DFT results

With HSE06 + one-dimensional multiphonon theory, we obtain for a silicon substitutional on nitrogen (Si<sub>N</sub>) in hexagonal GaN (M<sub>tot</sub> = 1 μ_B at q = +2, M<sub>tot</sub> = 2 μ_B at q = +1, metastable state at q = +2) (remark: one charge is never the lowest (negative U); the same atoms are lower as another defect; the carrier changes its orbital on the way; from an extrapolated curve; other routes probably dominate; such values missed their lab check badly, and real capture can be far faster) a direct multiphonon capture cross-section at 300 K (hole capture at charge +1) of 1.7e-19 cm², a direct multiphonon capture cross-section at 150 K (hole capture at charge +1) of 4.2e-20 cm², a direct multiphonon capture cross-section at 450 K (hole capture at charge +1) of 2.9e-19 cm², a direct multiphonon capture coefficient at 300 K (hole capture at charge +1) of 1.7e-12 cm³/s and an activation energy of the capture cross-section near 300 K (hole capture at charge +1) of 0.04 eV.
Calculations on a palladium substitutional on hafnium (Pd<sub>Hf</sub>) in m-HfO<sub>2</sub> (overall spin moment 0 μB when the defect charge is 0, 1 μB when it is -1) with HISS + one-dimensional multiphonon theory with HSE06 coupling (remark: the host also self-traps holes; other routes probably dominate; depends on where the coupling is taken; such values missed their lab check badly, and real capture can be far faster) yield a direct multiphonon capture cross-section at 300 K (hole capture at charge -1) of 1.2e-20 cm².
Calculations on a beryllium substitutional on carbon (Be<sub>C</sub>) in 4H-SiC (C(k) site, total magnetization 0 μ_B (q = +4) and 1 μ_B (q = +3)) with r²SCAN + one-dimensional multiphonon theory with HSE06 coupling (remark: it has rearranged away from the named sites; an unsure charge correction; the repulsion is overstated; such values missed their lab check badly, and real capture can be far faster) yield a direct multiphonon capture cross-section at 300 K (hole capture at charge +3) of 5.9e-22 cm².
Calculations on a germanium interstitial defect (Ge<sub>i</sub>) in diamond cubic Si (M<sub>tot</sub> = 1 μ_B at q = +1, M<sub>tot</sub> = 0 μ_B at q = 0, metastable state at q = 0) with r²SCAN + one-dimensional multiphonon theory with HSE06 coupling (remark: one charge is never the lowest (negative U); one vibration describes it poorly; from an extrapolated curve; near or past the s-wave limit, so it only shows fast capture; such values missed their lab check badly, and real capture can be far faster) yield a direct multiphonon capture cross-section at 300 K (electron capture at charge +1) of 1.6e-12 cm².